| Formula | Space group | Theory | Remark | Mixing energy relative to InGaSb2 and InGaAs2 in the R3m structure [meV/atom] |
|---|---|---|---|---|
| monoclinic InGaSbAs | Pm | TPSS | doubtful: it includes the strain energy of another functional's geometry | 25.22 |